Computed values

Q: What does r2SCAN+U give for UNb$_{2}$O$_{7}$ (uranium niobium oxide) (space group Cmcm)?
A: The bare plasma frequency ω$_{pl}$ is 0.26 eV, the root-mean-square Fermi velocity is 1.42 ×10⁵ m/s, the lowest plasma frequency ω$_{p}$ is 0.01 eV, the maximum plasma frequency is 0.33 eV, the best-axis ρλ is 732 ×10⁻¹⁶ Ω m² and the current spin polarization is 72 %.

Task: estimate the r2SCAN meta-GGA result for the La-Ir-In compound La$_{5}$Ir$_{2}$In (space group I4/mcm).
Answer: bare plasma frequency ω$_{pl}$ 2.41 eV, root-mean-square Fermi velocity 2.58 ×10⁵ m/s, resistivity–mean free path product (ρλ) 24.6 ×10⁻¹⁶ Ω m², lowest plasma frequency ω$_{p}$ 1.90 eV, maximum plasma frequency 2.62 eV and best-axis ρλ 21.2 ×10⁻¹⁶ Ω m²

Q: What does r2SCAN meta-GGA give for the Ta-Cr-Ru compound Ta$_{5}$CrRu$_{4}$ (space group P4/mmm)?
A: The bare plasma frequency ω$_{pl}$ is 3.99 eV, the root-mean-square Fermi velocity is 4.92 ×10⁵ m/s, the resistivity–mean free path product (ρλ) is 16.8 ×10⁻¹⁶ Ω m², the lowest plasma frequency ω$_{p}$ is 2.59 eV, the maximum plasma frequency is 4.53 eV and the best-axis ρλ is 13.2 ×10⁻¹⁶ Ω m².

Task: estimate the r2SCAN meta-GGA result for IrAlSi (iridium aluminum silicide) (space group Amm2).
Answer: bare plasma frequency ω$_{pl}$ 4.62 eV, root-mean-square Fermi velocity 6.77 ×10⁵ m/s, resistivity–mean free path product (ρλ) 16.4 ×10⁻¹⁶ Ω m², lowest plasma frequency ω$_{p}$ 3.34 eV, maximum plasma frequency 5.46 eV and best-axis ρλ 10.8 ×10⁻¹⁶ Ω m²

Task: estimate the r2SCAN meta-GGA result for the Ca-Ni-Sn compound Ca$_{3}$Ni$_{2}$Sn$_{2}$ (space group Pbcm).
Answer: bare plasma frequency ω$_{pl}$ 1.79 eV, root-mean-square Fermi velocity 2.50 ×10⁵ m/s, resistivity–mean free path product (ρλ) 42.7 ×10⁻¹⁶ Ω m², lowest plasma frequency ω$_{p}$ 0.93 eV, maximum plasma frequency 2.58 eV and best-axis ρλ 23.1 ×10⁻¹⁶ Ω m²

Task: estimate the r2SCAN meta-GGA result for the Ca-Ni-Al compound CaNi$_{5}$Al$_{7}$ (space group Imm2).
Answer: bare plasma frequency ω$_{pl}$ 3.39 eV, root-mean-square Fermi velocity 3.52 ×10⁵ m/s, resistivity–mean free path product (ρλ) 16.5 ×10⁻¹⁶ Ω m², lowest plasma frequency ω$_{p}$ 3.04 eV, maximum plasma frequency 3.86 eV and best-axis ρλ 14.0 ×10⁻¹⁶ Ω m²

Task: estimate the r2SCAN+rVV10 result for CuMnIn$_{2}$Se$_{4}$ (copper manganese indium selenide) (space group I$\bar{4}$2m).
Answer: bare plasma frequency ω$_{pl}$ 2.46 eV, root-mean-square Fermi velocity 3.71 ×10⁵ m/s, resistivity–mean free path product (ρλ) 34.5 ×10⁻¹⁶ Ω m², lowest plasma frequency ω$_{p}$ 2.37 eV, maximum plasma frequency 2.50 eV and best-axis ρλ 32.4 ×10⁻¹⁶ Ω m²

Q: What does r2SCAN meta-GGA give for CmCu$_{2}$P$_{2}$ (space group P$\bar{3}$m1)?
A: The bare plasma frequency ω$_{pl}$ is 4.59 eV, the root-mean-square Fermi velocity is 5.40 ×10⁵ m/s, the resistivity–mean free path product (ρλ) is 13.7 ×10⁻¹⁶ Ω m², the lowest plasma frequency ω$_{p}$ is 4.57 eV, the maximum plasma frequency is 4.60 eV and the best-axis ρλ is 13.6 ×10⁻¹⁶ Ω m².

Task: estimate the r2SCAN meta-GGA result for Zr$_{5}$SiSb$_{3}$ (space group P6$_{3}$/mcm).
Answer: bare plasma frequency ω$_{pl}$ 2.52 eV, root-mean-square Fermi velocity 3.48 ×10⁵ m/s, resistivity–mean free path product (ρλ) 29.7 ×10⁻¹⁶ Ω m², lowest plasma frequency ω$_{p}$ 2.23 eV, maximum plasma frequency 3.02 eV and best-axis ρλ 21.8 ×10⁻¹⁶ Ω m²

Q: What does r2SCAN meta-GGA give for Y$_{6}$P$_{5}$Te (space group C2/m)?
A: The bare plasma frequency ω$_{pl}$ is 3.22 eV, the root-mean-square Fermi velocity is 7.47 ×10⁵ m/s, the resistivity–mean free path product (ρλ) is 36.0 ×10⁻¹⁶ Ω m², the lowest plasma frequency ω$_{p}$ is 3.11 eV, the maximum plasma frequency is 3.34 eV and the best-axis ρλ is 33.1 ×10⁻¹⁶ Ω m².

Task: estimate the r2SCAN meta-GGA result for the Fe-Ni-Rh compound Fe$_{6}$NiRh (space group Cmmm).
Answer: bare plasma frequency ω$_{pl}$ 5.49 eV, root-mean-square Fermi velocity 5.89 ×10⁵ m/s, resistivity–mean free path product (ρλ) 13.1 ×10⁻¹⁶ Ω m², lowest plasma frequency ω$_{p}$ 5.34 eV, maximum plasma frequency 5.68 eV and best-axis ρλ 11.3 ×10⁻¹⁶ Ω m²

Task: estimate the r2SCAN meta-GGA result for the Cr-Ru-Ga compound CrRu$_{5}$Ga$_{4}$ (space group P4/mmm).
Answer: bare plasma frequency ω$_{pl}$ 4.90 eV, root-mean-square Fermi velocity 4.32 ×10⁵ m/s, resistivity–mean free path product (ρλ) 11.1 ×10⁻¹⁶ Ω m², lowest plasma frequency ω$_{p}$ 1.80 eV, maximum plasma frequency 5.86 eV and best-axis ρλ 7.91 ×10⁻¹⁶ Ω m²